Computed values

clean c-TaN(100), distorted, reaction [C2H5O]* + HfCl4 → Cl* + [C2H5O]HfCl3 at a full inhibitor layer of ethanol (bound by EtOH → C2H5O* + ½ H2; 7.8 per nm²), less one molecule per cell,, in-plane cell area 1.54 nm² / r2SCAN+rVV10 (remark: an unconfirmed saddle; the ideal slab's distortion is peculiar to this cell) / Bader net atomic charge of the reacting Ta at the saddle point: 2.17 e / Bader net atomic charge of the reacting O at the saddle point: -1.21 e / Bader net atomic charge of the reacting Hf at the saddle point: 2.40 e / Bader net atomic charge of the reacting Cl at the saddle point: -0.60 e